r2SCAN+rVV10 gives a (010) slab of Sn5S6 [C2/m, #12] (11.2 Å film) an ionisation energy of 5.06 eV.

r²SCAN predicts that PdNiSn [P-62m] has a density of states within about 0.2 eV of the Fermi energy of 0.293 states/eV per atom.

GGA-PBEsol gives a neutral Zr vacancy (V_{Zr}) in ordered Hf0.5Zr0.5Cu3 [Pmm2, #25] (32-atom cell) a density of states within about 0.4 eV of the Fermi energy of 0.503 states/eV per atom.

HSE06 gives a neutral Au vacancy in BaAu3Ga2 [P6/mmm] (36-atom cell, from the pure elements) (remark: doubtful: it includes the strain energy of another functional's geometry) a formation energy of 0.76 eV.

GGA-PBEsol predicts that ScHfSn [P4/nmm, #129] has a volume per atom of 22.6 Å^3/atom.

r²SCAN predicts that the (010) surface of InGa3PSb3 [P1] (10.7 Å film) has an electron affinity of 4.05 eV.

r²SCAN predicts that Nb substituting for Mo (Nb_{Mo}) (6-fold site) in ordered W0.5Mo4.5Ge3 [C2, #5] (1 in 18) has an energy of substitution of -0.44 eV.

GGA-PBEsol gives a (100) slab of CsPb2F5 [I4/mmm, #139] (9.4 Å film) (remark: doubtful: the cells may differ in a second way, such as a distortion that only some of them made, so their differences needn't come from the stated change) a surface energy γ of 0.15 J m⁻².

r²SCAN predicts that a (10-10) slab of MnFeAs [P-62m, #189] (10.7 Å film) has a density of states within about 0.2 eV of the Fermi energy of 0.404 states/eV per atom, a DOS spin polarization near EF of 18.86 % and a maximum local spin moment of 3.756 μ_B.

PET-MAD-S 1.6 (machine-learned potential) predicts that NaLi2TeF [P4/mmm, #123] has a bulk modulus B0 of 40 GPa.

MEAM (force field) predicts that MnFe2Ni2 [R-3m, #166] has an elastic constant C44 of 46.72 GPa, a polycrystalline Poisson's ratio ν (Hill average) of 0.338, a longitudinal sound velocity vl (polycrystalline) of 5.457 km s⁻¹, a transverse sound velocity vt of the polycrystalline aggregate of 2.700 km s⁻¹ and a Debye temperature from elastic constants of 399.0 K.

HSE06 predicts that a neutral Ca vacancy (V_{Ca}) (site 1 of 2) in KCa2O6I [R3, #146] (40-atom cell, from the pure elements) (remark: doubtful: it includes the strain energy of another functional's geometry) has a formation energy of 10.20 eV.